Crystal & System & Method & Remark & Arrhenius activation energy of the reaction from the adsorbed state (250 °C) [eV] & Log10 of the prefactor of the reaction from the adsorbed state in s⁻¹ (250 °C) & Log10 of the rate constant of the reaction from the adsorbed state in s⁻¹ (250 °C) & Log10 of the reaction probability per collision (250 °C) \\
\hline
amorphous HfO2 with 6.7 OH per nm², carrying the product of O-H* + Ru(EtCp)(dmpd) → O-Ru(EtCp)* + Hdmpd & reaction Ru(EtCp)* + H2 → RuH* + EtCpH, 1.19 nm² cell, gas at 10 Pa & transition-state theory on r2SCAN+rVV10 & not checked against measurements; from a constrained structure, not a true saddle; one patch of a glass that a learned potential made; the reference surface relaxed to a lower form; with estimated vibrations & 0.64 & 12.8 & 6.7 & -26.8 \\